r2SCAN predicts that substitutional O on the As site at the In$_{0.5}$Al$_{0.5}$As/In$_{0.5}$Ga$_{0.5}$As(001) interface (1.44×10¹⁴ per cm²) has an E(solute at interface) − E(solute in bulk In$_{0.5}$Ga$_{0.5}$As) of -1.00 eV, an E(solute at interface) − E(solute in bulk In$_{0.5}$Al$_{0.5}$As) of -0.02 eV, an impurity energy difference (In$_{0.5}$Al$_{0.5}$As bulk minus In$_{0.5}$Ga$_{0.5}$As bulk) of -0.98 eV and a change in the band offsets of In$_{0.5}$Al$_{0.5}$As relative to In$_{0.5}$Ga$_{0.5}$As of 0.03 eV.
r2SCAN gives S_Si at the 7-fold CoSi$_2$/Si(001) interface (0.84×10¹⁴ per cm²) (remark: another sort of site lies lower; the contact is strongly strained; an idealized interface; this method failed its lab check) an energy change on moving the impurity from bulk silicon to the interface of -1.21 eV and an E(solute at interface) − E(solute in bulk CoSi$_2$) of -0.51 eV.
r2SCAN gives substitutional Al on the Si site at the MoSi$_2$(110)/Si(001) interface (1.12×10¹⁴ per cm²) (remark: an idealized interface; this method failed its lab check) an energy change on moving the impurity from bulk silicon to the interface of -1.48 eV, an E(solute at interface) − E(solute in bulk MoSi$_2$) of -0.38 eV, a partition energy in MoSi$_2$ relative to Si of -1.10 eV and a change in n-type Schottky barrier height (doped − undoped) of -0.03 eV.
HSE06 gives an interstitial Br atom at the Si$_{0.75}$Ge$_{0.25}$-on-Si(110) interface (1.19×10¹⁴ per cm²) (remark: another sort of site lies lower; the alloy is an ordered stand-in) an energy change on moving the impurity from bulk silicon to the interface of -0.09 eV, an E(solute at interface) − E(solute in bulk Si$_{0.75}$Ge$_{0.25}$) of 0.01 eV and a partition energy in Si$_{0.75}$Ge$_{0.25}$ relative to Si of -0.11 eV.
HSE06 predicts that Pd occupying the Ti site at the junction of C49 TiSi$_2$(131) with Si(111) (1.3×10¹⁴ per cm²) (remark: another sort of site lies lower; a nearly equal site gives another shift; an idealized interface; the same calculation in r2SCAN failed its lab check) has an interface segregation energy relative to bulk C49-TiSi$_2$ of -1.81 eV and a change in n-type Schottky barrier height (doped − undoped) of -0.18 eV.
HSE06 gives interstitial H at the NiSi$_2$(001)/Si(001) interface (1.69×10¹⁴ per cm²) (remark: another sort of site lies lower; an idealized interface; the same calculation in r2SCAN failed its lab check) an energy change on moving the impurity from bulk silicon to the interface of -1.49 eV, an E(solute at interface) − E(solute in bulk NiSi$_2$) of -1.43 eV, a partition energy in NiSi$_2$ relative to Si of -0.06 eV and a change in n-type Schottky barrier height (doped − undoped) of -0.08 eV.
r2SCAN predicts that As in place of Si at the interface of Er3Si5(0001) on Si(111) (0.65×10¹⁴ per cm²) (remark: an idealized interface; this method failed its lab check) has an energy change on moving the impurity from bulk silicon to the interface of -0.76 eV, an E(solute at interface) − E(solute in bulk Er$_3$Si$_5$) of 0.33 eV and a change in n-type Schottky barrier height (doped − undoped) of 0.01 eV.
HSE06 gives GeO$_2$ on Ge(111) with P incorporated on Ge sites at the interface (1.79×10¹⁴ per cm²) (remark: an idealized interface; this method failed its lab check) an energy change on moving the impurity from bulk germanium to the interface of -1.23 eV.
r2SCAN gives Cl as an interstitial at the interface of NiSi0.5Ge0.5(10-1) on Si0.5Ge0.5(111) (0.94×10¹⁴ per cm²) (remark: an idealized interface; this method failed its lab check) an E(solute at interface) − E(solute in bulk Si$_{0.5}$Ge$_{0.5}$) of -2.18 eV and an E(solute at interface) − E(solute in bulk NiSi$_{0.5}$Ge$_{0.5}$) of -3.86 eV.
r2SCAN predicts that Al in place of Si at the interface of NiSi2(111) on Si(111), type B (1.95×10¹⁴ per cm²) (remark: an idealized interface; this method failed its lab check) has an energy change on moving the impurity from bulk silicon to the interface of -1.51 eV, an E(solute at interface) − E(solute in bulk NiSi$_2$) of 0.47 eV and a partition energy in NiSi$_2$ relative to Si of -1.99 eV.
HSE06 predicts that Y$_3$Si$_5$(0001)/Si(111) interface with interstitial F (1.3×10¹⁴ per cm²) (remark: an idealized interface; the same calculation in r2SCAN failed its lab check) has an energy change on moving the impurity from bulk silicon to the interface of -3.44 eV, an E(solute at interface) − E(solute in bulk Y$_3$Si$_5$) of -1.10 eV, a partition energy in Y$_3$Si$_5$ relative to Si of -2.34 eV and a change in n-type Schottky barrier height (doped − undoped) of -0.01 eV.
r2SCAN gives C in place of P at the interface of TiN(001) on InP(001) (0.72×10¹⁴ per cm²) (remark: the reference site may not be converged; an idealized interface; this method failed its lab check on Si and Ge) an E(solute at interface) − E(solute in bulk InP) of -0.69 eV.
r2SCAN predicts that Sc replacing Al or Ga at the interface of AlAs grown on GaAs(001) (1.56×10¹⁴ per cm²) has an E(solute at interface) − E(solute in bulk GaAs) of -0.12 eV, an E(solute at interface) − E(solute in bulk AlAs) of 0.04 eV, an impurity energy difference (AlAs bulk minus GaAs bulk) of -0.16 eV and a change in the band offsets of AlAs relative to GaAs of 0.05 eV.
r2SCAN predicts that Sn in place of Al or Ga at the interface of Al0.25Ga0.75N on GaN(0001) (0.95×10¹⁴ per cm²) has an E(solute at interface) − E(solute in bulk GaN) of 0.05 eV and an E(solute at interface) − E(solute in bulk Al$_{0.25}$Ga$_{0.75}$N) of -0.06 eV.
r2SCAN predicts that B in place of Ge or Si at the interface of Si0.5Ge0.5 on Si(111) (1.95×10¹⁴ per cm²) (remark: the alloy is an ordered stand-in) has an energy change on moving the impurity from bulk silicon to the interface of -0.25 eV, an E(solute at interface) − E(solute in bulk Si$_{0.5}$Ge$_{0.5}$) of 0.05 eV and a partition energy in Si$_{0.5}$Ge$_{0.5}$ relative to Si of -0.30 eV.
r2SCAN predicts that C49-TiSi$_2$(010)/Si$_{0.5}$Ge$_{0.5}$(001) interface with S substituted for Ge or Si (0.81×10¹⁴ per cm²) (remark: a nearly equal site gives another shift; an idealized interface; this method failed its lab check) has an E(solute at interface) − E(solute in bulk Si$_{0.5}$Ge$_{0.5}$) of -3.31 eV, an interface segregation energy relative to bulk C49-TiSi$_2$ of -2.48 eV and a change in n-type Schottky barrier height (doped − undoped) of 0.01 eV.
r2SCAN predicts that Mg in place of Ga at the interface of ErAs(001) on GaAs(001), ending in As (1.56×10¹⁴ per cm²) (remark: an idealized interface; this method failed its lab check on Si and Ge) has an E(solute at interface) − E(solute in bulk GaAs) of -0.27 eV.
HSE06 predicts that Y in place of Mo at the interface of MoSi2(110) on Si(001) (1.12×10¹⁴ per cm²) (remark: another sort of site lies lower; an idealized interface; the same calculation in r2SCAN failed its lab check) has an E(solute at interface) − E(solute in bulk MoSi$_2$) of -2.77 eV and a change in n-type Schottky barrier height (doped − undoped) of -0.21 eV.
r2SCAN predicts that As in place of Si at the interface of Ti5Si3(10-11) on Si(001) (1.69×10¹⁴ per cm²) (remark: another sort of site lies lower; the contact is strongly strained; an idealized interface; this method failed its lab check) has an energy change on moving the impurity from bulk silicon to the interface of -1.12 eV, an E(solute at interface) − E(solute in bulk Ti$_5$Si$_3$) of 0.03 eV and a partition energy in Ti$_5$Si$_3$ relative to Si of -1.15 eV.
r2SCAN gives P in place of Si at the interface of Er3Si5(11-21) on Si(001) (0.42×10¹⁴ per cm²) (remark: the reference site may not be converged; an idealized interface; this method failed its lab check) an energy change on moving the impurity from bulk silicon to the interface of -1.09 eV and an E(solute at interface) − E(solute in bulk Er$_3$Si$_5$) of -0.51 eV.
HSE06 gives Ge impurity on the Ga site at the Au(001)/GaAs(001) interface (1.56×10¹⁴ per cm²) (remark: the reference site may not be converged; an idealized interface; the same calculation in r2SCAN failed its lab check on Si and Ge) an E(solute at interface) − E(solute in bulk GaAs) of -0.99 eV.
r2SCAN predicts that substitutional In on the Si site at the WSi$_2$(110)/Si(001) interface (0.56×10¹⁴ per cm²) (remark: an idealized interface; this method failed its lab check) has an energy change on moving the impurity from bulk silicon to the interface of -1.32 eV, an E(solute at interface) − E(solute in bulk WSi$_2$) of -2.19 eV and a change in n-type Schottky barrier height (doped − undoped) of -0.03 eV.
r2SCAN predicts that substitutional Pt on the Co site at the CoSi$_2$(001)/Si$_{0.5}$Ge$_{0.5}$(001) interface (1.62×10¹⁴ per cm²) (remark: the contact is strongly strained; an idealized interface; this method failed its lab check) has an E(solute at interface) − E(solute in bulk CoSi$_2$) of 0.21 eV.
r2SCAN predicts that substitutional Bi on the As site at the Al$_{0.25}$Ga$_{0.75}$As/GaAs(001) interface (0.78×10¹⁴ per cm²) has an E(solute at interface) − E(solute in bulk GaAs) of 0.00 eV, an E(solute at interface) − E(solute in bulk Al$_{0.25}$Ga$_{0.75}$As) of -0.10 eV and a change in the band offsets of Al$_{0.25}$Ga$_{0.75}$As relative to GaAs of 0.00 eV.